Formula & Space group & Method & Elastic tensor component C13 [GPa] & Elastic tensor component C33 [GPa] & Elastic tensor component C44 [GPa] & Highest spin moment of any atom [Bohr magnetons] & ν (Hill average) & Polycrystalline P-wave velocity [km/s] \\
\hline
TaMoCo5Pt & P4/mmm & PBEsol & 206.2 & 406.2 & 190.2 & 0.419 & 0.272 & 6.028 \\
Co5WSi4 (cobalt tungsten silicide) & P4/mmm & PBEsol & 227.4 & 288.9 & 99.48 & 0.529 & 0.356 & 6.213 \\